Computed values

formula	system	theory	remark	core-level Al 2p3/2 binding energy (from the vacuum level of the adsorbate-free surface, calibrated to one measured line) [eV]
clean amorphous Al2O3	surface Al atom (bonded to 5 O, and to F of the adsorbate; 0.9 Å below the adsorbate-free surface's top heavy atom) beside intact adsorbed WF6, adsorbed at a surface density of 0.90 × 10¹⁴ per cm²	PBEsol ΔSCF on r2SCAN+rVV10 geometries	its lab check passed, but had no case like this; one small patch, and a learned potential made the glass; partly dissociated, with a bond stretched by over 18%; its calibration, in a metal, may not carry over; at best metastable, as a reacted form is lower	80.07